| crystal | space group | system | method | remark | formation energy E_f [eV] |
|---|---|---|---|---|---|
| WMo2Se6 | - | neutral Mo_Se defect (next to 2 Mo and 1 W) in a sheet, vs. pure elements, 27 atoms/cell | AM05 | doubtful: it includes the strain energy of another functional's geometry | 5.38 |
| CdSnWO6 | P4_2nm | neutral V_Cd defect, vs. pure elements, 36 atoms/cell | optPBE-vdW | doubtful: the cell isn't fully relaxed | 5.13 |